| compound | space group | system | theory | result |
|---|---|---|---|---|
| Mn2Cl2BrI | Cm | neutral Br-on-I antisite, 24-atom cell | PBEsol+DMFT | largest long-lived d-shell local moment in the paramagnetic state 4.880 μ_B; largest instantaneous d-shell moment m_inst 4.891 μ_B |
| Cu₂STe (110) | I4̄2d | slab thickness = 3.9 Å | PBEsol+DMFT | largest long-lived d-shell local moment in the paramagnetic state 0.031 μ_B; largest instantaneous d-shell moment m_inst 0.417 μ_B; quasiparticle mass enhancement 1/Z 1.007 |